## KLiS (P63/mmc)
r2SCAN results
ΔH_f: -1.38 eV per atom

## trigonal LaMgIr2Ga2 (P-3m1)
r2SCAN results
ΔH_f: -0.72 eV per atom